Calculated properties

| Formula | Symmetry | Case | Functional | Remark | Result |
|---|---|---|---|---|---|
| Mg6Ir2Ag | P-3m1 | - | SevenNet-0 (machine-learned potential) | - | V/N 17 Å3/atom |
| orthorhombic La<sub>3</sub>Ni<sub>2</sub>Ge<sub>2</sub>(100) surface | Immm | film thickness 10.6 Å | HSE06 | - | density of states within about 0.2 eV of the Fermi energy 0.419 states/eV per atom |
| monoclinic ScAlTa<sub>2</sub>O<sub>8</sub> | P2/m | neutral Va<sub>O</sub> defect (next to 2 Sc and 1 Ta), 24 atoms/cell | optB86b-vdW | - | calculated width of the largest electronic gap close to E<sub>F</sub> 2.034 eV; calculated energy of the lowest unoccupied state relative to the highest occupied state 0.000 eV |
| CdS | R3m | neutral Cd vacancy (site 2 of 3), 24-atom cell, S-rich | OFR2 | doubtful: it includes the strain energy of another functional's geometry | E<sub>form</sub> 2.8 eV |